Simulation summary

formula; space group; functional; bulk modulus [GPa]
orthorhombic Zn2CdCaS4; #38; PBEsol; 61